crystal, space group, case, theory, result
GaAlSe3, #12, with the lattice vectors of GaAlS3, r²SCAN, mean distance to the nearest neighbour 2.332 Å; mean distance from the Se site to its first shell of neighbours 2.394 Å
yttrium monoaluminate, #167, sheared by +2.25% between the [0001] and [1-100] axes, GLLB-SC, calculated band gap 8.37 eV